amorphous phase of InGaZnO4 (3 K/ps quench), O atom (bonded to 3 In and 1 Zn at 2.05 to 2.15 Å), pristine, quenched model 8 / LAK on r²SCAN geometries (remark: such values missed their lab check; a learned potential made the glass) / C_Q(¹⁷O) -2.58 MHz